First-principles data

Within RPBE-D3//r²SCAN+rVV10, CH₃ adsorbed on hydroxylated α-cristobalite SiO₂(101) with 4.9 single Si–OH groups per nm² (associative (non-dissociative) adsorption at 0.61 nm⁻²) (remark: the same calculation in r2SCAN+rVV10 missed its lab check) is found to have an energy of adsorption, negative when adsorption is favorable of -0.22 eV.

Ru(10-15) with adsorbed CH₃C(CH₂)CH₃ was studied in RPBE//rev-vdW-DF2 (remark: the same calculation in rev-vdW-DF2 missed its lab check), where its E_ad (negative = bound) equals -0.70 eV and its formation energy relative to CH₄(g) and H₂(g) equals 2.98 eV.

WCl5 adsorbed on bare α-Al2O3(0001) (coverage 0.73 per nm², intact) was studied in ωB97M-V//r²SCAN+rVV10 (remark: not checked against measurements; at best metastable, as a reacted form is lower in r2SCAN+rVV10; a bond of the surface opens), where its energy of adsorption, negative when adsorption is favorable equals -3.22 eV.

Within RPBE-D3//r²SCAN+rVV10, acetylacetone (enol) adsorbed on AlN(0001), with NH2 on three in four of the top Al atoms and NH3 on the rest (associative (non-dissociative) adsorption at 1.00 nm⁻²) (remark: not checked against measurements; the slab has an unscreened polarization field) is found to have an energy of adsorption, negative when adsorption is favorable of -0.57 eV.

H₂S on the 2×1 Ge(100) surface, each dimer half OH- and half H-terminated, with the OH ends all on one side of the row (associative (non-dissociative) adsorption at 0.78 nm⁻²) was studied in ωB97M-V//r²SCAN+rVV10 (remark: not checked against measurements), where its energy of adsorption, negative when adsorption is favorable equals -0.40 eV.

HF adsorbed on fluorinated monoclinic HfO2(-111), with 18.3 F per nm² (coverage 0.76 per nm², intact) was studied in RPBE-D3//r²SCAN+rVV10 (remark: not checked against measurements; the surface is metastable, as it has a lower form; a bond of the surface opens), where its energy of adsorption, negative when adsorption is favorable equals -0.36 eV.

Within rev-vdW-DF2, Ti(OiPr)4 adsorbed on bare Mo(110) (coverage 0.65 per nm², intact) (remark: the same calculation in r2SCAN+rVV10 missed its lab check) is found to have an energy of adsorption, negative when adsorption is favorable of -3.15 eV.

CH₂ adsorbate on a clean CoSi₂(111) substrate ending in a Si/Co/Si trilayer (associative (non-dissociative) adsorption at 0.91 nm⁻²) was studied in rev-vdW-DF2 (remark: not checked against measurements), where its energy of adsorption, negative when adsorption is favorable equals -4.46 eV.

Al(CH2CHCH2)(C2H5)2 adsorbed on Al/Ni-terminated NiAl(110) was studied in rev-vdW-DF2 (remark: this method missed its lab check), where its E_ad (negative = bound) equals -1.49 eV and its formation energy E_f with respect to solid aluminum and gaseous CH₄ and H₂ equals 4.67 eV.

the N adatom on H-terminated Si(100)(2×1), both atoms of each dimer bearing one H (adsorbate density 0.85 nm^-2) was studied in r²SCAN+rVV10 (remark: not checked against measurements; the gap nearly closes, so it's sensitive to the cell and method; a bond of the surface opens), where its energy of adsorption, negative when adsorption is favorable equals -4.56 eV and its E_ads (vs. ½ N₂) equals 0.23 eV.

Within r²SCAN+rVV10, pyridine adsorbed on Si0.5Ge0.5(100)-(2×1), with one Cl on each dimer atom (associative (non-dissociative) adsorption at 0.82 nm⁻²) (remark: not checked against measurements; one random arrangement of the alloy; a bond of the surface opens) is found to have an energy of adsorption, negative when adsorption is favorable of -0.59 eV.

Within rev-vdW-DF2, O2 adsorbed on Si-terminated tetragonal MoSi2(112) precovered with 12.1 O per nm² (1.24 nm² cell) (remark: this method missed its lab check on clean surfaces; the surface itself rearranges; it may split as it lands; the layer has a lower arrangement that the search missed; may include a further rebuilding of the surface) is found to have an E_ad (negative = bound) of -2.92 eV.